Simulation summary

We ran r2SCAN ΔSCF on r2SCAN+rVV10 geometries on a surface Cu atom (bonded to 9 Cu, and to Br and Ti of the adsorbate; 0.1 Å above the adsorbate-free surface's top heavy atom; one of 2 alike) beside intact adsorbed TiBr4 on clean (111) surface of copper (surface concentration Γ = 1.14 nm⁻²) (remark: its lab check passed, but had no case like this) and found that its core-level Cu 2p3/2 binding energy (from the Fermi level, calibrated to one measured line) is 932.65 eV, its core-level Cu 2p3/2 binding-energy shift (relative to the substrate's own line) is -0.16 eV, its initial-state part of the Cu 2p3/2 shift (relative to the substrate's own line) is -0.20 eV and its final-state (screening) part of the Cu 2p3/2 shift (relative to the substrate's own line) is 0.04 eV.